Simulation summary

r2SCAN+rVV10 predicts that a surface Al atom (bonded to 8 Al, and to O of the adsorbate; 0.1 Å above the adsorbate-free surface's top heavy atom; one of 2 alike) beside the adsorbed product of the step H2O → OH* + H* (H2O dissociates at a bond to H) on bare Al(111) (coverage 0.91 per nm²) (remark: the product may have lower forms) has a shortest Al–Al bond length of 2.72 Å, a longest Al–Al bond of 2.91 Å and a surface–adsorbate Al–O bond length of 1.88 Å.